r2SCAN meta-GGA gives tetragonal CoPd6Ag (space group P4/mmm) a Fermi-level density of states of 1.03 per eV per atom.
r2SCAN meta-GGA gives trigonal PtAgAu (space group P3m1) a Fermi-level density of states of 0.37 per eV per atom.
r2SCAN meta-GGA gives Ca2Ni3Si5 (space group Ibam) a Fermi-level density of states of 0.33 per eV per atom.
r2SCAN meta-GGA predicts that tetragonal ordered Ni3Sn0.5Si0.5 (space group P4/mmm) has a Fermi-level density of states of 0.48 per eV per atom.
r2SCAN meta-GGA gives orthorhombic Sc5Al2Bi2 (space group Cmce) a Fermi-level density of states of 0.57 per eV per atom.
r2SCAN meta-GGA gives tetragonal MoPd4 (space group I4/m) a Fermi-level density of states of 0.89 per eV per atom.
r2SCAN meta-GGA predicts that tetragonal Mn4Ni15Zn (space group P4/mmm) has a Fermi-level density of states of 0.51 per eV per atom.
r2SCAN meta-GGA predicts that orthorhombic CuMg3Sn2S8 (space group Imm2) has a Fermi-level density of states of 0.36 per eV per atom.
r2SCAN meta-GGA gives Ta2Ru5P (space group Pbam) a Fermi-level density of states of 0.33 per eV per atom.
r2SCAN meta-GGA gives orthorhombic Ti6VBi (space group Amm2) a Fermi-level density of states of 0.64 per eV per atom.
r2SCAN meta-GGA predicts that rhombohedral Sr5In9 (space group R-3m) has a Fermi-level density of states of 0.38 per eV per atom.
r2SCAN meta-GGA predicts that Li4GaRhO6 (space group C2) has a Fermi-level density of states of 0.23 per eV per atom.
r2SCAN meta-GGA gives Hf2NbGe2 (space group P4/mbm) a Fermi-level density of states of 0.36 per eV per atom.
r2SCAN meta-GGA gives monoclinic La3Ni3Ru (space group C2/m) a Fermi-level density of states of 0.76 per eV per atom.
r2SCAN meta-GGA gives Ba3Tm2ReO9 (space group P-3m1) a Fermi-level density of states of 0.13 per eV per atom.
r2SCAN meta-GGA predicts that orthorhombic Y3BS2 (space group Fddd) has a Fermi-level density of states of 0.19 per eV per atom.
r2SCAN+rVV10 predicts that trigonal CrTeSe (space group P3m1) has a Fermi-level density of states of 0.43 per eV per atom.
r2SCAN meta-GGA gives tetragonal Y2NiRh4P3 (space group P-4m2) a Fermi-level density of states of 0.53 per eV per atom.
r2SCAN meta-GGA predicts that Ni2TiAl (space group Fm-3m) has a Fermi-level density of states of 0.83 per eV per atom.
r2SCAN+rVV10 predicts that trigonal Cs3Ag2PdCl9 (space group P-3m1) has a Fermi-level density of states of 0.18 per eV per atom.
r2SCAN meta-GGA gives monoclinic YAu6Al (space group C2/m) a Fermi-level density of states of 0.29 per eV per atom.
r2SCAN meta-GGA predicts that Pd2PtBi4 (space group R-3m) has a Fermi-level density of states of 0.51 per eV per atom.
r2SCAN meta-GGA predicts that rhombohedral Sc2MnAl3 (space group R-3m) has a Fermi-level density of states of 0.58 per eV per atom.
r2SCAN+rVV10 gives BiInSe2 (space group C2/m) a Fermi-level density of states of 0.022 per eV per atom.